DFT results

r²SCAN predicts that an As-vacancy defect near the Al2O3–In0.5Ga0.5As(001) (cation-terminated) interface ((2 Ga, 2 In)-coordinated site in In0.5Ga0.5As, d = 4.8 Å from interface 2, lower cation-terminated (001) face in contact with Al2O3) (remark: one site in one model; one charge is only metastable; the defect moves or rebonds away from this site; not converged with the cell's size; the same calculation in HSE06 missed its lab check) has a trap energy ET − EV for the -1/-3 transition, with respect to the In0.5Ga0.5As valence band of 0.84 eV.